initially bare Si(100), with buckled dimers (p(2×2)), after adsorbing 16.9 F per nm², reaction 1/2 F2(g) → F(surface), 1.18 nm² cell by HSE06//r²SCAN+rVV10 (remark: r2SCAN+rVV10 missed its lab check on metals; a rebuilt layer, which a real surface needn't reach) => mean reaction energy (from zero up to this coverage) -4.34 eV, mean reaction energy (from 13.5 per nm² up to this coverage) -4.15 eV
amorphous Si3N4 with 4.3 NH2 and 4.3 NH per nm², reaction [C5H7O2]* + HfCp2Cl2 → Cl* + [C5H7O2]Hf(C5H5)2Cl (HfCp2Cl2 = dichlorobis(cyclopentadienyl)hafnium) at a full inhibitor layer of acetylacetone (enol) (bound by Hacac + NH2* → C5H7O2* + NH3; 3.4 per nm²), less one molecule per cell,, 1.16 nm² cell, gas at 10 Pa by transition-state theory on optB88-vdW//r²SCAN+rVV10 (remark: not checked against measurements; a higher saddle may lie on the way; from a constrained structure, not a true saddle; its edge-sharing tetrahedra may be unusually reactive; one patch of a glass that a learned potential made; the slab has a lower form; with estimated vibrations) => log10 of the rate constant of the reaction from the adsorbed state in s⁻¹ (250 °C) -24.3
I atom transfer from adsorbed WOI to the Si-terminated (112) surface of tetragonal WSi₂, leaving WO* by RPBE//rev-vdW-DF2 (remark: the surface itself rearranges) => activation barrier from the adsorbed reactant 0.56 eV
gaseous PbMe2, name: dimethyllead by ωB97M-V without VV10//ωB97X-D3(BJ) (remark: not checked against measurements) => mean static electronic polarizability 11.6 Å³
ZrO₂:Pb (6.25 cat%) in the monoclinic P21/c phase with compensating V_O on 3.12% of sites, fully relaxed Zr₃₀Pb₂O₆₂ supercell, one special quasi-random structure by LDA => mean static permittivity (at fixed strain) 21.2, lowest principal static permittivity (at fixed strain) 17.9, middle principal static permittivity (at fixed strain) 21.5, highest principal static permittivity (at fixed strain) 24.3
elementary step Mo(C₆H₆)(CO)* → Mo(C₆H₆)* + CO* on Mo(110) at an O precoverage of 8.0 nm⁻², simulation cell of 1.12 nm² in the surface plane by harmonic transition-state theory on RPBE//rev-vdW-DF2 (remark: the layer rearranges into a higher form than its reference, and a lower one may exist; the barrier may be too high, as the path starts above the reactants' lowest state) => log10 of the forward rate constant in s⁻¹ (200 °C) 0.3, log10 of the forward rate constant in s⁻¹ (300 °C) 2.4, log10 of the forward rate constant in s⁻¹ (400 °C) 3.9
Mn-doped polar orthorhombic ZrO₂ (Pca2₁) with Mn on 6.25% of cation sites and charge-compensating vacancies on 3.12% of O sites, no applied stress, one quasirandom Zr₃₀Mn₂O₆₂ supercell, lowest-energy route found for polarity inversion of 32 f.u., path unconstrained by r²SCAN+rVV10 => volume per cation site (at the transition state) 33.91 Å³, calculated band gap (at the transition state) 2.18 eV
the gas-phase reaction SnF4 + NH3 → SnF3(NH2) + HF by CCSD(T)//PBE0-D3(BJ) (remark: not checked against measurements; the saddle lies below the separated products; the reactants first form a complex; the barrier from the reactants' complex may be much higher) => activation enthalpy at 298 K (one step, from separated reactants) -4.6 kJ/mol